Calculated properties

FeNiB₂(010) surface in Pmc2₁, 7.8-Å-thick slab by DFT (LDA) (remark: doubtful) -> WF 5.4 eV
AsSbSe₂Te in R3m, 2D sheet, 1-layer by PET-OMat-S+D3(BJ) (machine-learned potential) -> cleavage energy 0.4 J m⁻²
α-GeTe in R3m, (11-20) surface, 10.6 Å film by SevenNet-0 (machine-learned potential) -> surface formation energy 0.3 J m⁻²
Mg₂VBr₆ in P-31m by MACE-MPA-0+D3(BJ) (machine-learned potential) -> bulk modulus B0 43 GPa
ZnCdHg2I8 in I-42m by B3LYP -> theoretical bandgap 2.8 eV
MnCoGa₂ in I4/mmm by DFT-PBEsol -> lattice parameter along the a axis 3.875 Å, cell length c 6.606 Å
Th₂FeReB₈ in Amm2 by PET-OMat-S (machine-learned potential) -> average volume per atom 11 A^3/atom
LaAu3SiAl in P2/m by DFT-PBE -> average DOS within approximately ±0.4 eV of the Fermi level 0.376 states/eV per atom
RbLuO2 in R-3m, neutral H interstitial, 28-atom cell by DFT-r2SCAN -> largest displacement magnitude among host-lattice atoms 0.204 Å
TiSSe in P3m1, Sb substitutional on Se (site 2 of 3), x_Sb = 8.33% by DFT (LDA) -> average DOS within approximately ±0.4 eV of the Fermi level 0.349 states/eV per atom
Ni(001) surface, 5.2-Å-thick slab by EAM (force field) -> surface formation energy 1.6 J m⁻² [lab value: Ni (Fm-3m): mean surface energy 2.385 J/m² (high temperature, printed temperature unit doubtful)]
tetrataenite (NiFe), (110) surface, 5.2-Å-thick slab by DFT (LDA) -> average DOS within approximately ±0.2 eV of the Fermi level 1.090 states/eV per atom, spin polarization around the Fermi energy -48.80 %, largest atomic spin magnetic moment 2.827 μ_B
ordered Al₁.₅Ga₀.₅O₃ in R-3 by PBE+D3 (remark: doubtful: it includes the strain energy of another functional's geometry) -> Al₂O₃–Ga₂O₃ mixing energy (R-3 endmembers as reference) -7.513 meV per atom
body-centered tetragonal ZnO, neutral native O interstitial, +3% biaxial (001) strain, 32-atom supercell, O-rich conditions by r2SCAN+rVV10 -> defect formation energy 1.1 eV
InGaZnO₄ in R3m, neutral vacant O site (next to 1 Ga and 3 In), simulation box of 28 atoms by HSE06@PBE -> theoretical energy separation between the highest filled and lowest empty states 1.173 eV
AlB3Sb2As2 in Pm by DFT-PBEsol -> average volume per atom 18 A^3/atom
ordered W₀.₇₅Mo₀.₂₅S₂ in Imm2, neutral vacant W site (site 1 of 2), simulation box of 24 atoms by LAK (remark: doubtful: the moment doesn't fit the electron count, so bands are partly filled on this k-mesh) -> theoretical energy separation between the highest filled and lowest empty states 0.000 eV
FeB(001) surface in Pnma, 7.9-Å-thick slab by DFT-PBE -> WF 4.6 eV [lab value: FeB (Pnma): work function 3.6 eV]
ZnS in P4₂/mnm, neutral H interstitial defect, simulation box of 32 atoms by DFT-PBEsol -> total spin magnetic moment of the cell 1 μ_B, largest atomic spin magnetic moment 0.203 μ_B
CaC2-II in C2/c, (010) surface, 6.1 Å film by DFT (LDA) -> EA 3.2 eV
CoAgSn₂(010) surface in Pmn2₁, 20.7-Å-thick slab by DFT-PBE -> average DOS within approximately ±0.2 eV of the Fermi level 0.602 states/eV per atom
In₃AlGa₂P₃As₃ in P31m by DFT-PBE -> bulk modulus B0 57 GPa
ordered AlSe₀.₅S₀.₅, neutral vacant S site in a sheet, 36-atom cell, chemical potentials of the pure elements by PET-OMat-S+D3(BJ) (machine-learned potential) -> defect formation energy 3.9 eV
AsSbS₃ in C2/m, neutral vacant Sb site, simulation box of 30 atoms by DFT-HSE06 -> theoretical widest band gap in the vicinity of the Fermi level 1.162 eV, total spin magnetic moment of the cell 1 μ_B, largest atomic spin magnetic moment 0.118 μ_B [lab value: AsSbS3 (amorphous): optical gap 1.93 eV (film, 298 K, indirect allowed Tauc fit, as-prepared, optical transmission)]
SnGe in Pmma by GFN1-xTB (tight binding) -> average volume per atom 28 A^3/atom
Ru₂Pt in R32, neutral Ru-on-Pt antisite defect, platinum-rich, 24 atoms/cell by DFT-r2SCAN -> defect formation energy -0.5 eV
AgTlSe(010) surface in Pnma, 11.5-Å-thick slab by DFT-PBEsol -> IP 4.7 eV
ordered AlP₀.₅As₀.₅(11-20) surface in R3m, 7.9-Å-thick slab by DFT-PBE -> theoretical bandgap 1.3 eV
Cu₂Al₃(0001) surface in P-3m1, 15.0-Å-thick slab by SevenNet-l3i5 (machine-learned potential) -> surface formation energy 1.2 J m⁻²
Cs2NaYF6 in Fm-3m, S substituting for F, 8.33% S by DFT-PBE -> total spin magnetic moment of the cell 1 μ_B, largest atomic spin magnetic moment 0.666 μ_B
MgYAg in P31m by DFT (LDA) -> average DOS within approximately ±0.4 eV of the Fermi level 0.875 states/eV per atom
GaBAl₂N₄ in Pm by PW91 -> harmonic mean of the directional hole effective masses 0.691 m_e